Computed values

crystal & symmetry & system & functional & remark & result & lab value \\
\hline
monoclinic HfTa$_4$CN$_3$ & Cm, No. 8 & - & DFT (r2SCAN) & - & average distance d$_{avg}$ from N to the 6 nearest atoms 2.223 angstrom; average distance d$_{avg}$ from C to the 6 nearest atoms 2.189 angstrom & - \\
RuIr2Co & I4/mmm & (100) surface, 5.6 Å film & hybrid DFT (HSE06) & doubtful: it includes the strain energy of another functional's geometry & surface formation energy 2.80 J m⁻² & - \\
monoclinic ZnSnGe$_2$O$_7$ & C2, No. 5 & Sb substituting for Sn, substituted fraction x = 1/4 & hybrid DFT (HSE06) & - & calculated maximum bandgap in the neighbourhood of the Fermi energy 3.605 eV; calculated occupied-unoccupied gap 0.000 eV & - \\
monoclinic Y$_4$GaTeSe$_2$ & P2/m, No. 10 & neutral Te vacancy defect, 32-site supercell & hybrid DFT (HSE06) & - & DOS within ~0.4 eV of E$_F$ 0.338 states/eV per atom & - \\
In2Si2O7 & C2/m & Ag substituting for In, 1 in 6 & DFT (r2SCAN) & - & total magnetic moment per cell 2 μB; highest spin moment of any atom 0.804 μB & - \\
KAu3Sn3 & Pmmn & (100) surface, 9.3 Å film & DFT (r2SCAN) & - & nearest-neighbor distance averaged over all atoms 2.856 angstrom; slab thickness d between the centres of the outermost atoms 7.650 angstrom; minimum interatomic distance 2.717 angstrom & - \\
monoclinic MgVO$_2$ & C2/m, No. 12 & - & LDA (VWN) & - & highest spin moment of any atom 1.702 μB & - \\
monoclinic Mg$_2$PbGe$_3$Sn$_2$Se$_8$ & C2/m, No. 12 & - & hybrid DFT (HSE06) & - & calculated bandgap energy 0.27 eV & - \\
tetragonal Ti$_4$Pd$_4$Au$_3$ & I4/mmm, No. 139 & - & r²SCAN+SOC & - & DOS within ~0.4 eV of E$_F$ 0.629 states/eV per atom & - \\
rhombohedral Pb$_7$Se$_6$Te & R$\bar{3}$m, No. 166 & neutral antisite Se on the Pb sublattice (site 3 of 4), 42-site supercell & DFT (PBEsol) & doubtful: the moment doesn't fit the electron count, so bands are partly filled on this k-mesh & total magnetic moment per cell 1.25 μB; highest spin moment of any atom 0.344 μB & - \\
trigonal Rb$_3$KNa$_2$Bi$_2$ & P3m1, No. 156 & Se substituting for Bi (site 1 of 2), substituted fraction x = 1/8 & DFT-LDA & doubtful & total magnetic moment per cell 0.000 μB; highest spin moment of any atom 0.000 μB & - \\
SnTe & P63/mmc & (11-20) surface, 10.8 Å film & DFT (PBEsol) & - & WF 4.16 eV & SnTe (Fm-3m): work function 5.1 eV (8e+20 carriers per cm³, p-type, from Al-Al2O3-SnTe junction, tunnelling) \\
Mo2S3Te & P-3m1 & Se substituting for Te, 1 in 6 & rev-vdW-DF2 & - & energy of substitution -0.98 eV & - \\
orthorhombic Ta$_5$W$_6$Mo & Immm, No. 71 & neutral antisite Ta on the W sublattice (next to 1 Mo and 7 Ta), 24-site supercell & rev-vdW-DF2 & - & DOS within ~0.4 eV of E$_F$ 0.655 states/eV per atom & - \\
monoclinic BaCuAgO$_2$ & C2/c, No. 15 & - & DFT (r2SCAN) & - & density ρ 6.475 g/cm^3; nearest-neighbor distance averaged over all atoms 2.032 angstrom; lattice parameter a 8.204 angstrom; b 8.177 angstrom; c 6.483 angstrom; conventional-cell β 126.5 degrees & - \\
orthorhombic Ti$_2$FePtSb$_2$ & Fdd2, No. 43 & As substituting for Sb, substituted fraction x = 1/8 & DFT (PBEsol) & - & energy of substitution -0.13 eV & - \\
monoclinic Ba$_3$Ga$_2$GeSi & C2/c, No. 15 & - & DFT-LDA & - & DOS within ~0.4 eV of E$_F$ 0.443 states/eV per atom & - \\
Ta2CrS6 & C2/m & - & rVV10 & - & formation energy per atom -1.04 eV atom⁻¹ & - \\
trigonal NbW$_3$Se$_6$Te$_2$ & P3m1, No. 156 & - & hybrid DFT (HSE06) & - & DOS within ~0.4 eV of E$_F$ 0.195 states/eV per atom & - \\
orthorhombic FeCo$_4$Pt$_5$ & Pmmm, No. 47 & - & DFT (r2SCAN) & doubtful: it includes the strain energy of another functional's geometry & formation energy per atom -0.19 eV atom⁻¹ & - \\
CaAlB3O7 & Cmme & neutral B vacancy (site 1 of 2), 48-atom cell, from the pure elements & DFT (r2SCAN) & - & E$_{form}$ 11.40 eV & - \\
orthorhombic In$_2$W$_3$O$_{12}$ & - & (1 0 0) surface, film thickness 13.5 Å & HISS & - & calculated bandgap energy 6.46 eV & - \\
tetragonal ordered Sc$_2$Te$_{0.25}$S$_{0.75}$ & I4mm, No. 107 & - & DFT (r2SCAN) & doubtful: the cell and its end members may not have kept one structure & ΔH$_{mix}$ relative to Sc$_2$S (P4/nmm) and Sc$_2$Te (P4/nmm) 81.67 meV/atom & - \\
hexagonal Ni$_2$Ge & P6$_3$/mmc, No. 194 & Cd substituting for Ge, substituted fraction x = 1/12 & vdW-DF2 & - & DOS within ~0.4 eV of E$_F$ 0.566 states/eV per atom & - \\